Calculated properties

With LDA on r²SCAN+rVV10 geometries, we obtain for a shorted capacitor of polar (Pca21) Hf0.5Zr0.5O2 (111) between Ru(0001) electrodes (6 cation planes thick, ordered alloy, hcp Ru strained to fit the film, abrupt single-domain model, polarization counted from cubic fluorite, polarized from bottom to top, with one added H atom in the bottom electrode, one per 45 Å², neutral cell) (remark: not checked against measurements) a formation energy of the added H (relative to H2 at 0 K, uncorrected) of -0.16 eV.